Computed values

- the aqueous cleavage of the In-N bond of In(OH)2(H2O)-NHIn(OH)2(H2O) (a cluster model of InN) by acid hydrolysis with H3O⁺, 3 further explicit waters, etchant at 1 mol/L, hydrolysis: r²SCAN-D4/SMD//B3LYP-D4 (remark: this method missed its lab check; includes the metal's uptake of water; the metal may hold too few waters; forms with a further bridge, which can be much lower, were left out) Gibbs free energy of the reactant complex relative to the separated reactants at 25 °C -81.3 kJ mol⁻¹, Gibbs energy of the transition state relative to the separated reactants (In-N breaks and 2 H transfers, 25 °C) -8.9 kJ/mol, relative Gibbs energy of the post-reaction complex (25 °C, separated reactants as zero) -74.9 kJ mol⁻¹